Crystal & Space group & Case & Theory & Result \\
\hline
InGaO3 & R3m & - & the study of doping limits (r2SCAN, against HSE06's band edges) & p-type doping limit relative to the valence band maximum 1.14 eV; n-type doping limit below the conduction band minimum -1.74 eV \\
La3O4Cl & I-4m2 & no spin & r²SCAN & volume per atom 21 Å³/atom \\